Computed values

[DFT-r2SCAN] orthorhombic B₄HfTa [#71]: volume = 9.5 Å³ per atom
[DFT-r2SCAN] rhombohedral AsCu₃SSe₃ [#160]: volume = 20.6 Å³ per atom
[PET-OMat-S (machine-learned potential)] tetragonal As₄MgSn₂Zn [#82], biaxially strained by +2% in the (100) plane: volume = 27.9 Å³ per atom
[optB86b-vdW] Hf3Rh2Cu [P4/mmm]: volume = 16.9 Å³ per atom